Calculated properties

Within r2SCAN+SOC, neutral V_Hf in intermetallic Mg2HfGa5 (P-1) (32-atom cell) is found to have a density of states within about 0.4 eV of the Fermi level of 0.344 states/eV per atom.